Calculated properties

* amorphous InGaZnO4 of low density (4.75 g/cm³), O atom (neighbours Ga at 1.78 Å (which has 4 O), Ga at 1.79 Å (3 O); 2.83 Å from the defect) at interstitial H (charge -1; as H on metal; nearest metals Ga at 1.6 Å, Ga at 3.3 Å, Zn at 3.5 Å, Zn at 3.5 Å and Ga at 3.6 Å): LAK ΔSCF on r2SCAN geometries (remark: not checked against measurements; a learned potential made the glass; usually not the lowest form at this charge; includes a lasting rearrangement of the glass; without the cell's charged background, about 0.2 eV higher per unit of positive charge) ΔEB(O 1s) with respect to the pristine-film O average -1.22 eV
* alpha-quartz SiO2 in P3_221, P_Si, charge +1, atom: O with 1 P at 1.53 Å and 1 Si at 1.67 Å, 1.5 Å from the defect: r2SCAN ΔSCF (remark: such values missed their lab check) O 1s core-level shift (CLS) referenced to the ideal bulk crystal 2.43 eV, O 1s BE shift due to initial-state effects, relative to the perfect lattice 2.44 eV, final-state term of the O 1s CLS (referenced to the defect-free bulk) -0.01 eV
* SiO2/Si0.75Ge0.25(001) strained to Si, O atom (bonded to 2 Si at 1.57 to 1.74 Å with an angle of 152°; 3.2 Å from the defect's centre; 2.2 Å into the amorphous SiO2 from the interface) at interstitial H (charge -1; 4.3 Å into the amorphous SiO2 from the interface) in a stack: HSE06 ΔSCF (remark: atoms' shifts narrowly missed their lab check; one small model of the interface; the alloy is an ordered stand-in) oxygen 1s binding energy minus its average over the interior of the amorphous SiO2 lacking the defect -2.31 eV
* amorphous HfO2 on amorphous SiO2, O atom (bonded to 1 Si at 1.62 Å and 2 Hf at 2.18 to 2.21 Å; 0.6 Å into the amorphous SiO2 from the interface) in a stack: PBEsol ΔSCF on HSE06 geometries (remark: atoms' shifts narrowly missed their lab check; one small model of the interface; includes this model's interface dipole) core-level shift (CLS) of O 1s from its mean binding energy at interior sites of the amorphous HfO2 0.74 eV, initial-state shift ΔEB of the O 1s level relative to its mean in the interior of the amorphous HfO2 0.03 eV, core-hole screening contribution to the O 1s shift with respect to the average line in the interior of the amorphous HfO2 0.71 eV